Computed values

With rev-vdW-DF2, we obtain for Rh(cyclo[C(CHCH3)CHCHCHCH])(cod) adsorbed on Rh(111) (cod: 1,5-cyclooctadiene) (remark: some starts fell apart, so it may be short-lived) a shortest bond from adsorbate Rh to surface Rh of 2.53 angstrom, a shortest C–Rh bond length between adsorbate and surface of 2.08 angstrom, a maximum C–C bond distance in the adsorbate of 1.55 angstrom and a r_max(Rh–C), adsorbate-internal bonds of 2.24 angstrom.